DFT results

Within SevenNet-0 (machine-learned potential), ScGa₃O₆ (R3) is found to have a formation energy of -2.26 eV per atom.

Ga₃Te₄ (Fd-3m) was studied in LDA, where its formation energy equals -0.16 eV per atom.